Calculated properties

compound & symmetry & functional & net magnetic moment [μB/atom] \\
\hline
Cr1 O8 Ti2 V2 & P1, no. 1 & r2SCAN+U & 0.00 \\
Ti3Co2Cu2Sb4 & R-3m & r2SCAN & 0.00 \\
CuTe5 & Cmcm & rev-vdW-DF2 & 0.00 \\
Bi1 Ge1 Te3 & P$\bar{3}$1m, no. 162 & r2SCAN+rVV10 & 0.00 \\
MgCoIrS4 & Imma & r2SCAN & 0.00 \\
As1 Cd1 P1 Zn1 & P2$_1$2$_1$2$_1$, no. 19 & r2SCAN & 0.00 \\
Bi1 O2 & P4$_2$/mnm, no. 136 & r2SCAN & 0.00 \\
Ba1 S4 Y2 & Pnma, no. 62 & r2SCAN & 0.00 \\
P4 Ru1 & P4$_1$2$_1$2, no. 92 & r2SCAN & 0.00 \\
Ca1 O1 Se1 Zn1 & R3m, no. 160 & rev-vdW-DF2 & 0.00 \\
Fe1 Mo1 O3 & C2/m, no. 12 & r2SCAN+U & 0.40 \\
AlSi4C4N & P3m1 & r2SCAN & 0.00 \\
Li2 Mg1 Sn1 Te4 & Pm, no. 6 & r2SCAN+rVV10 & 0.00 \\
Ca1 N2 O2 Y3 & C2/m, no. 12 & r2SCAN & 0.00 \\
Br6 Cs1 Ge2 In1 & R3, no. 146 & r2SCAN+rVV10 & 0.00 \\
layered LiCrO2 & R-3m & r2SCAN+U & 0.00 \\
C2 Cd1 N4 Zn1 & P$\bar{4}$m2, no. 115 & r2SCAN+rVV10 & 0.00 \\
Lu3 O6 Y1 & Ia$\bar{3}$, no. 206 & HSE06 & 0.00 \\
Hf1 O6 Sr2 Ta1 & P2$_1$/c, no. 14 & r2SCAN+rVV10 & 0.00 \\
NaCa2BiTi4O12 & Pm & r2SCANh & 0.00 \\
Ni6 O8 Si1 & Fm$\bar{3}$m, no. 225 & HSE06 & 0.00 \\
Br1 Sc1 Se1 & Pmmn, no. 59 & r2SCAN+rVV10 & 0.00 \\
Zn4Ge3Se10 & I-42d & r2SCAN+rVV10 & 0.00 \\
Pa1 Si1 Te1 & I4/mmm, no. 139 & r2SCAN+rVV10 & 0.00 \\